[r²SCAN] Au2Ga2Sn (P-3m1): phonon-limited basal-plane resistivity at 300 K = 18.13 micro-ohm cm, e-ph resistivity at 300 K (I ∥ c) = 21.65 micro-ohm cm, electron-phonon coupling constant λ = 1.184, electron mean free path λ (300 K) = 4.682 nm